DFT results

Hf2ON2 in P1, Fe on Hf's site, site 1a at 0.53 0.76 0.72 by r2SCAN with HSE06 band edges (remark: further charges may be stable) → number of unpaired electrons per defect of charge +1 3, number of unpaired electrons per defect of charge 0 4, number of unpaired electrons per defect of charge -1 5, number of unpaired electrons per defect of charge -2 4
SBN50 in P4/mmm, (211) slab, terminated by half a plane of O over 2 Nb, from the bulk band edges by hybrid DFT (HSE06) → EA 4.68 eV
RbHfF5 in Cmce, self-trapped hole by DFT (r2SCAN) → energy gain upon self-trapping 2.23 eV, E_t − E_v 5.47 eV, structural distortion energy ΔE_dist 3.24 eV
β-gallium oxide in C2/m, point defect C_Ga, Wyckoff 4i, at 0.09 0 0.29 in direct coordinates by hybrid DFT (HSE06) (remark: further charges may be stable) → E(1+/0) - E_VBM 4.18 eV, E_CBM - E(1+/0) 0.03 eV